When NbRhPd2 in P4/mmm is calculated with r²SCAN, the unscreened plasma energy of free electrons is 3.37 eV, the lowest plasmon is 9.09 eV, the sunlight absorbed by an opaque piece is 37 %, the daylight through a 10 nm film is 8 %, the width of hyperbolic range is 0.00 eV and the mean interband ε2 from 800 to 2500 nm is 33.

When Ag1 Fe1 Pt6 in P4/mmm is calculated with r²SCAN, the unscreened plasma energy of free electrons is 5.77 eV, the least unscreened plasma energy over polarisations is 5.36 eV, the plasmonic quality −ε1/ε2 at 633 nm is 0.62, the sunlight absorbed by an opaque piece is 26 %, the daylight through a 10 nm film is 15 % and the width of hyperbolic range is 0.00 eV.

When C4 Hf1 Zr4 in I4/m is calculated with r²SCAN, the unscreened plasma energy of free electrons is 3.39 eV, the lowest plasmon is 19.61 eV, the sunlight absorbed by an opaque piece is 53 %, the daylight through a 10 nm film is 30 %, the width of hyperbolic range is 0.00 eV and the mean interband ε2 from 800 to 2500 nm is 19.

When LaRh2Pd3 in Cmmm is calculated with r²SCAN, the unscreened plasma energy of free electrons is 4.84 eV, the least unscreened plasma energy over polarisations is 3.99 eV, the lowest plasmon is 9.02 eV, the plasmonic quality −ε1/ε2 at 633 nm is 0.34, the sunlight absorbed by an opaque piece is 34 % and the daylight through a 10 nm film is 21 %.